According to PET-MAD-S 1.6 (machine-learned potential), substitutional Bi on the Al site (site 2 of 2) in D022 titanium trialuminide (I4/mmm) (site fraction 1/27) has an energy of substitution of 1.60 eV.
At the r2SCAN level, a neutral Ti vacancy in BaLaTi2O6 (P4/mmm) (30-atom cell, from the pure elements) shows a formation energy of 6.74 eV.